First-principles data

Task: estimate the r²SCAN result for KTa2Mo2Si8N16 (space group No. 38).
Answer: density ρ 4.84 g/cc, decomposition energy ΔEd (compound minus competing phases) -3 meV per atom, atomization energy per atom 6.08 eV/atom and DOS at EF 0.12 per eV per atom

Task: estimate the r²SCAN result for Mg4Rh7As6 (space group Im-3m).
Answer: density ρ 7.98 g/cc, decomposition energy ΔEd (compound minus competing phases) -71 meV per atom, atomization energy per atom 4.35 eV/atom and DOS at EF 0.33 per eV per atom

Task: estimate the r²SCAN+rVV10 result for Hf2ZrO5Se (space group No. 14).
Answer: density ρ 8.86 g/cc, decomposition energy ΔEd (compound minus competing phases) 32 meV per atom and atomization energy per atom 7.47 eV/atom

Task: estimate the r²SCAN result for Zn6Hf7N14 (space group P3).
Answer: density ρ 9.05 g/cc, decomposition energy ΔEd (compound minus competing phases) 144 meV per atom, atomization energy per atom 5.52 eV/atom and DOS at EF 0.41 per eV per atom

Task: estimate the r²SCAN+rVV10 result for MgHgZn2Se4 (space group I-42m).
Answer: density ρ 5.62 g/cc, decomposition energy ΔEd (compound minus competing phases) 29 meV per atom and atomization energy per atom 2.91 eV/atom

Task: estimate the r²SCAN+rVV10 result for ThTe4 (thorium telluride) (space group No. 97).
Answer: density ρ 7.10 g/cc, decomposition energy ΔEd (compound minus competing phases) 162 meV per atom and atomization energy per atom 4.02 eV/atom

Q: What does r²SCAN give for Al3BC (space group Pnma)?
A: The density ρ is 2.86 g/cc, the decomposition energy ΔEd (compound minus competing phases) is -75 meV per atom and the atomization energy per atom is 5.11 eV/atom.

Task: estimate the r²SCAN+rVV10 result for Mo3TeS5 (space group No. 36).
Answer: density ρ 5.45 g/cc, decomposition energy ΔEd (compound minus competing phases) 13 meV per atom and atomization energy per atom 4.85 eV/atom

Task: estimate the GGA-PBEsol result for LiCu3 (space group P63/mmc).
Answer: density ρ 7.20 g/cc, decomposition energy ΔEd (compound minus competing phases) 14 meV per atom and DOS at EF 0.25 per eV per atom

Task: estimate the r²SCAN+rVV10 result for ZnH(OH) (space group No. 36).
Answer: density ρ 3.34 g/cc and atomization energy per atom 3.03 eV/atom

Q: What does r²SCAN give for sulvanite-type Cu3TaTe4?
A: The density ρ is 6.91 g/cc, the decomposition energy ΔEd (compound minus competing phases) is -91 meV per atom and the atomization energy per atom is 3.92 eV/atom.

Q: What does r²SCAN+rVV10 give for Zn3In3As4Te2 (space group No. 115)?
A: The density ρ is 5.63 g/cc, the decomposition energy ΔEd (compound minus competing phases) is 43 meV per atom, the atomization energy per atom is 2.87 eV/atom and the DOS at EF is 0.28 per eV per atom.

Task: estimate the r²SCAN result for GaZr4N4 (gallium zirconium nitride) (space group No. 99).
Answer: density ρ 6.87 g/cc, decomposition energy ΔEd (compound minus competing phases) 89 meV per atom, atomization energy per atom 6.62 eV/atom and DOS at EF 0.30 per eV per atom

Q: What does r²SCAN give for the Ba-Mg-Pt compound BaMg9Pt2 (space group No. 141)?
A: The density ρ is 4.65 g/cc, the decomposition energy ΔEd (compound minus competing phases) is 23 meV per atom, the atomization energy per atom is 2.82 eV/atom and the DOS at EF is 0.61 per eV per atom.

Q: What does r²SCAN give for AuPS (space group Pnma)?
A: The density ρ is 6.37 g/cc, the atomization energy per atom is 3.40 eV/atom and the DOS at EF is 0.025 per eV per atom.

Q: What does r²SCAN+rVV10 give for Ac2PtN3 (actinium platinum nitride) (space group No. 71)?
A: The density ρ is 11.36 g/cc, the atomization energy per atom is 5.71 eV/atom and the DOS at EF is 0.285 per eV per atom.